First-principles data

[r2SCAN meta-GGA] monoclinic LiCdPuO5 (space group C2/c): E_f = -2.04 eV atom⁻¹
[r2SCAN meta-GGA] monoclinic K3HgF7 (space group Cm): E_f = -2.12 eV atom⁻¹
[r2SCAN+rVV10] trigonal Ag2PtI6 (space group P-31m): E_f = -0.20 eV atom⁻¹
[r2SCAN meta-GGA] Ti4Mn3Rh (space group Pmmm): E_f = -0.34 eV atom⁻¹
[r2SCAN+rVV10] orthorhombic C6H5BrN2O2 (space group Pna21): E_f = -0.10 eV atom⁻¹
[r2SCAN meta-GGA] tetragonal CaLa2Cu2O6 (space group I4/mmm): E_f = -2.55 eV atom⁻¹
[r2SCAN meta-GGA] tetragonal Mg3NbPt12 (space group P4/mmm): E_f = -0.68 eV atom⁻¹
[r2SCAN meta-GGA] hexagonal Ca2Pd6Si3 (space group P-62m): E_f = -0.73 eV atom⁻¹
[r2SCAN meta-GGA] trigonal CaMg2N2 (space group P-3m1): E_f = -0.98 eV atom⁻¹
[r2SCAN+rVV10] monoclinic C10H12N2O4Zn (space group P2/c): E_f = -0.43 eV atom⁻¹
[r2SCAN+rVV10] trigonal Cs3LiMg2Cl8 (space group P-3m1): E_f = -2.26 eV atom⁻¹
[r2SCAN meta-GGA] hexagonal SrAuGe (space group P63/mmc): E_f = -0.74 eV atom⁻¹
[r2SCAN+rVV10] tetragonal K5AuPoO2 (space group P4/mmm): E_f = -1.17 eV atom⁻¹
[r2SCAN meta-GGA] tetragonal WMo2Mn5B2 (space group P4/mbm): E_f = -0.05 eV atom⁻¹
[r2SCAN meta-GGA] tetragonal SrGa6 (space group P4/mmm): E_f = -0.30 eV atom⁻¹
[r2SCAN meta-GGA] tetragonal TlHF2 (space group I4/mcm): E_f = -1.83 eV atom⁻¹